At the r²SCAN level, FrNa2Cu3P2 (R-3m) shows a heat of formation of -0.38 eV/atom.